the surface step BH$_{2}$OC(CH$_{3}$)(CHC(CH$_{3}$)(O))* → BHOC(CH$_{3}$)(CHC(CH$_{3}$)(O))* + H* on the Mo(110) surface was studied in rev-vdW-DF2 (remark: not checked against measurements), where its energy change of the surface reaction, each species adsorbed on its own equals -0.10 eV.
the Si-for-C substitution in the near-interface region of the SiO$_{2}$/4H-SiC(1$\bar{1}$00) stack (distance to interface 1 = 0.2 Å, in a-SiO$_{2}$, nearest neighbors 1 × O, 3 × Si) was studied in TASK (remark: one site in one model; includes a wider rearrangement of the stack; the same calculation in HSE06 missed its lab check), where its effective Hubbard correlation energy U of the defect at charge +1 equals 1.19 eV.
Within rev-vdW-DF2 with HSE06 band edges, a Nb atom occupying a Ge lattice site (NbGe) in zincblende GeSi (Δμ$_{i}$ = 0 for all elements, relative to the elemental phases) (remark: not checked against measurements) is found to have a formation energy for E$_{F}$ in the middle of the band gap of 3.09 eV and an energetically most favorable charge state, Fermi level halfway between VBM and CBM of -1 e.
An O atom (of a hydroxyl; neighbours Ga at 1.85 Å (which has 4 O), In at 2.18 Å (5 O); H at 0.992 Å; 0.99 Å from the defect) at interstitial H (charge -1; as a hydroxyl; nearest metals Ga at 2.5 Å, In at 2.6 Å, Zn at 2.8 Å, In at 3.0 Å and In at 3.1 Å) in InGaZnO$_{4}$ in a low-density amorphous state at 5.24 g/cm³ was studied in LAK ΔSCF on r2SCAN geometries (remark: a learned potential made the glass; metals trap two of the electrons, and in HSE06 such forms are almost never as stable as charge +1; without the cell's charged background, about 0.2 eV higher per unit of positive charge), where its E$_{B}$(O 1s) − ⟨E$_{B}$(O 1s, defect-free film)⟩ equals 0.95 eV.
Within HSE06-D3(BJ)//r2SCAN+rVV10, (cyclopentadienyl)tris(dimethylamido)hafnium adsorbed on a full inhibitor layer of trimethoxy(phenyl)silane (bound by SiPh(OMe)3 + H* → SiC8H11O2* + CH4O; 2.1 per nm²), less one molecule per cell, on amorphous SiO$_{2}$ with 4.1 OH/nm² (supercell area of 1.45 nm²) (remark: not checked against measurements; one patch of a glass that a learned potential made; the reference layer relaxed to a lower form; the slab has a lower form) is found to have a non-dissociative adsorption energy (negative if bound) of -1.21 eV.
Within ωB97M-V//ωB97X-D3(BJ), the exchange reaction AlH(CH$_{3}$)$_{2}$(g) + BCl$_{3}$(g) → AlH(CH$_{3}$)Cl(g) + BCl$_{2}$CH$_{3}$(g) (remark: not checked against measurements) is found to have a reaction enthalpy ΔH$_{r}$ (298 K) of -109.6 kJ mol⁻¹, a reaction Gibbs energy Δ$_{r}$G at 100 °C and 1 bar of -113.1 kJ mol⁻¹, a reaction Gibbs energy Δ$_{r}$G at 200 °C and 1 bar of -113.9 kJ mol⁻¹, a reaction Gibbs energy Δ$_{r}$G at 300 °C and 1 bar of -114.6 kJ mol⁻¹ and a reaction Gibbs energy Δ$_{r}$G at 400 °C and 1 bar of -115.3 kJ mol⁻¹.
Within GGA-PBEsol, Al (space group Fm$\bar{3}$m) ([221] tensile deformation with full transverse and shear relaxation) is found to have a Cauchy stress at 1% tensile strain of 0.89 GPa, a Cauchy stress at 2.5% tensile strain of 2.09 GPa, a Cauchy stress at 5% tensile strain of 3.82 GPa, a Cauchy stress at 7.5% tensile strain of 5.05 GPa, a Cauchy stress at 10% tensile strain of 5.66 GPa and a Cauchy stress at 12.5% tensile strain of 5.79 GPa.
Within rev-vdW-DF2, the reaction 5 Ni(CH2CHCH2)2(g) + 3/2 [AlCl3]2(g) → Ni5Al3(s) + 11/2 C2H4(g) + 19/2 C2H2(g) + 9 HCl(g) (remark: this method missed its lab check, putting depositions too far uphill) is found to have a reaction energy (electronic) of 25.52 eV, a Gibbs free energy of reaction at 200 °C and 1 bar partial pressure of each gas of 11.34 eV, a Gibbs free energy of reaction at 300 °C and 1 bar partial pressure of each gas of 8.75 eV and a Gibbs free energy of reaction at 400 °C and 1 bar partial pressure of each gas of 6.15 eV.
Within PBE0-D3(BJ)//ωB97X-D3(BJ), the gas-phase dissociative electron attachment e⁻ + ZnMe(iPr) → ZnMe + iPr⁻ (remark: not checked against measurements) is found to have an E$_{th}$ (thermochemical, 0 K) of 2.90 eV.
[Cu(H$_{3}$SiO$_{4}$)(OH)(H$_{2}$O)$_{3}$] dissolved in water (square pyramidal, doublet, ligand bound by 1 O, protonated at O ×3; ligand, in any protonation state: silicate) was studied in B3LYP-D4/C-PCM with no outer waters, where its highest harmonic vibrational frequency equals 3816 cm⁻¹.
A P atom occupying an O lattice site (PO) in ferroelectric orthorhombic ZrO$_{2}$ (Wyckoff 4a site with 3 Zr + 1 O neighbours, mean distance 2.23 Å, chemical potentials set to the elemental phases) was studied in HSE (remark: not checked against measurements), where its formation energy for E$_{F}$ in the middle of the band gap equals 7.06 eV, its energetically most favorable charge state, Fermi level halfway between VBM and CBM equals 3 e, its formation energy in the +3 charge state with the Fermi level at the valence band maximum equals -1.23 eV, its formation energy in the +1 charge state with the Fermi level at the valence band maximum equals 4.67 eV and its formation energy in the -1 charge state with the Fermi level at the valence band maximum equals 11.29 eV.
Within r2SCAN+rVV10, a (001)-oriented ferroelectric BaTiO$_{3}$ film (P4mm) sandwiched between short-circuited TiC(001) electrodes (16 cation planes thick, ending in TiO2 below and BaO above, rock-salt TiC strained to fit the film, abrupt single-domain model, polarized toward the top interface, at the interface that the polarization points away from) (remark: not checked against measurements; the electrode is strained by up to 8.2%) is found to have a number of film–electrode Ti–Ti contacts per unit area of 25.4 per nm², a closest-contact distance d$_{min}$ from film-side Ti to electrode-side Ti of 2.97 angstrom and a Ti–Ti distance averaged over contacts spanning the film–electrode interface of 2.98 angstrom.
A Sn atom occupying a Zn lattice site (SnZn) in zinc selenide ZnSe was studied in r2SCAN with HSE06 band edges (remark: the host's gap may be too narrow), where its ε(2+/+) − E$_{v}$ equals 1.09 eV, its E$_{c}$ − ε(2+/+) equals 1.33 eV, its ε(+/0) − E$_{v}$ equals 1.50 eV and its E$_{c}$ − ε(+/0) equals 0.92 eV.
Within r2SCAN+rVV10, the reaction Ru(tmm)(CO)3 → Ru(tmm)(CO)2* + CO* (Ru(tmm)(CO)3 = tricarbonyl(trimethylenemethane)ruthenium) at a full inhibitor layer of iodoethane (bound by EtI → C2H5* + I*; 2.7 per nm²), less one molecule per cell, on bare Cu(111) surface (supercell area of 1.48 nm²) (remark: not checked against measurements; the inhibitors move aside, over an unknown barrier) is found to have a ΔE‡ relative to the separated reactants of -0.58 eV, a barrier height measured from the adsorbed state of 0.20 eV, a ΔE$_{TS}$ = E$_{TS}$(with inhibitor) − E$_{TS}$(without inhibitor), best site on each surface of 0.17 eV and a reaction energy from the separated reactants to the adsorbed products of -1.07 eV.
Within HSE, a Ti atom occupying a Si lattice site (TiSi) in 4H-SiC (Wyckoff 2a site, 4-fold coordinated by C, mean neighbour distance 1.88 Å) (remark: this method missed its lab check on levels) is found to have a ZPL energy for hole capture by the -1 charge state of 2.95 eV, a reorganisation energy λ for hole capture by a centre of charge -1 of 0.42 eV, an avg. phonon energy (h⁺ capture at q = -1) of 91 meV, a lower bound on the HR factor for hole capture at charge -1 of 4.6, a classical energy barrier for hole capture by multiphonon emission at charge -1 of 3.78 eV and an emission peak energy for radiative hole capture in charge state -1 of 2.53 eV.
the aqueous equilibrium [Sn(NH3)(H2O)5]²⁺ + NH3 ⇌ [Sn(NH3)2(H2O)2]²⁺ + 3 H2O was studied in ωB97M-V/SMD//B3LYP-D4 with no outer waters (remark: this method missed its lab check; the method's mean absolute error on like measurements is 8.1 log units), where its log10 of the stability constant at 25 °C equals 7.1 and its ΔG°_rxn(25 °C) equals -40.7 kJ mol⁻¹.